revTPSS gives Ni2Sn (P63/mmc) a formation energy per atom of -0.2 eV per atom.
In the lab, unstrained MgSe (zinc blende, F-43m) shows a band gap of 4.05 eV (300 K). HSE06@PBE predicts that B1 magnesium selenide (uniaxial [110] strain of +0.75%) has a theoretical bandgap of 2.6 eV.
GW (G₀W₀@PBE) predicts that AlGaN2 (P3m1) (-3% biaxial strain in the (11-20) plane) has a theoretical direct gap E_g,dir of 4.543 eV.
PET-OMAD-S (machine-learned potential) gives Hf1 Mo1 Na2 O6 (R3) an atomic volume of 12 Å³ per atom.